{"formula": "SiO2(101) (α-cristobalite, 4.9 single silanols/nm²)", "case": "band of the skeletal bend at C bonded to three C and Ru (the 3rd highest in wavenumber of 4 such; 2 modes per cell) at the reacting site after the step O-H* + Ru(EtCp)(dmpd) → O-Ru(dmpd)* + EtCpH (dmpd = 2,4-dimethylpentadienyl), cell area 1.6 nm²", "xc": "r²SCAN+rVV10", "remark": "not checked against measurements; the product may have lower forms", "out-of-plane IR intensity per cell [km/mol]": 10}